Computed values

r2SCAN+U predicts that AlTiO3 (space group C2) (remark: the magnetic order is undecided) has a magnetization M of 0.20 Bohr magnetons per atom.